Formula & Space group & Theory & Density of electronic states at εF [per eV per atom] \\
\hline
Y2MgAl2 & Cmmm & r2SCAN meta-GGA & 0.70 \\
rhombohedral ScCo₁₂B₆ & R3̄m & r2SCAN meta-GGA & 0.68 \\
orthorhombic Sr₂Pd₂Al & Fdd2 & r2SCAN meta-GGA & 0.54 \\
triclinic Sr₁₂Fe₈O₂₇ & P1̄ & r2SCAN+U & 0.081 \\
monoclinic La₆As₂P₃Te & C2/m & r2SCAN+rVV10 & 0.21 \\
Au5InSi & P4/mmm & r2SCAN meta-GGA & 0.29 \\
rhombohedral Ti₄Pd₂Zn & R3̄m & r2SCAN meta-GGA & 0.59 \\
tetragonal LaPdAgSn₂ & P4/nmm & r2SCAN meta-GGA & 0.36 \\
monoclinic RhIrGe₂ & P2₁/m & r2SCAN meta-GGA & 0.48 \\
ThMgZn & P-62m & r2SCAN meta-GGA & 0.49 \\
tetragonal MgIr₂Al & P4/mmm & r2SCAN meta-GGA & 0.25 \\
tetragonal Ba₂AgIn & P4/mmm & r2SCAN meta-GGA & 0.57 \\